derived from HSE06, and from the study of doping limits (r2SCAN, against HSE06's band edges) predicts that chalcopyrite GaAgSe₂ has a span between the two doping limits of 1.38 eV.

r2SCAN gives SnZnRb₂Se₄ (No. 82) an energy of formation of -1.0 eV/atom.

r2SCAN+rVV10 gives Mg₃Sc₄ (No. 139) (remark: the magnetic order is undecided) a net moment of 0.1 μB/atom.

HSE06 predicts that Sc₂PbS₄ (No. 62) has a computed least direct gap of 2.61 eV and a computed band gap with spin-orbit coupling of 2.19 eV.

revTPSS gives HoNi2Al5 (Immm) a density of 5.45 g/cm³ and a states at Fermi level of 0.30 per eV per atom.

r2SCAN gives the (001) facet of GaBe₂Ti₂ (No. 65) a surface energy of 2.4 J/m2.

r2SCAN+U gives Cr₅N₆ (No. 193) a volume of 9 Å³/atom.

PBE0 gives Zr8Si7O28(SeO4) (I-4) (no spin) an energy of formation of -3.0 eV/atom.

r2SCAN+rVV10 predicts that CuCrAs2S6 (P21/c) has a shear modulus of 21 GPa and a Young's modulus of 53 GPa.

PBEsol predicts that Ag₂LaSi₂ (No. 139) has an energy of formation of -0.5 eV/atom.

r2SCAN gives AlZn₂Ti₂ (No. 83) an energy of formation of -0.3 eV/atom.

r2SCAN predicts that the (041) facet of orthorhombic SnTi₃ has a work function of 4.1 eV.